First-principles data

Q: What does r²SCAN give for Ca70Ti30 metallic glass (remark: a learned potential made the glass; the alloy has partly unmixed; not converged)?
A: The absolute thermoelectric power at room temperature is 1.5 μV/K.

Q: What does r²SCAN give for a-W56N34B10 (remark: a learned potential made the glass; not converged)?
A: The absolute thermoelectric power at room temperature is -2.0 μV/K.

Task: estimate the r²SCAN result for Ni34Zr25Ti24P17 metallic glass (remark: a learned potential made the glass; not converged).
Answer: absolute thermoelectric power at room temperature 1.2 μV/K

Q: What does r²SCAN give for a-Ni62N23Mo15 (remark: a learned potential made the glass; not converged)?
A: The absolute thermoelectric power at room temperature is 4.2 μV/K.